DFT results

| Crystal | System | Method | Remark | Result |
|---|---|---|---|---|
| β-ZrF4(100) with one added ZrF4 unit | ligand transfer F* + AlCl(CH3)2 → Cl* + AlF(CH3)2, which hands Cl to the added Zr atom (originally bonded to 6 F), 1.54 nm² cell | r2SCAN+rVV10 | the saddle may be that of another motion | Bader charge on the reacting F atom in the transition state -0.84 e; Bader charge on the reacting Zr atom in the transition state 2.75 e; Bader charge on the reacting Al atom in the transition state 2.45 e; Bader charge on the reacting Cl atom in the transition state -0.65 e |
| fluorinated α-Al₂O₃(0001) with 10.2×10¹⁴ F/cm² | ligand transfer F* + AlH(CH3)2 → H* + AlF(CH3)2, which hands H to a top Al atom (originally bonded to 2 O and 2 F), 1.37 nm² cell | r2SCAN+rVV10 | the saddle may be that of another motion; the starting site has a lower form | Bader charge on the reacting F atom in the transition state -0.94 e; Bader charge on the reacting H atom in the transition state -0.74 e |
| F-terminated bixbyite In₂O₃(111) (3.4 F nm⁻²) | ligand transfer F* + In(CH3)3 → CH3* + InF(CH3)2, which hands CH3 to a top In atom (originally bonded to 3 O and 3 F), 1.78 nm² cell | r2SCAN+rVV10 | - | Bader charge on the reacting F atom in the transition state -0.81 e; Bader charge on the reacting C atom in the transition state -0.39 e |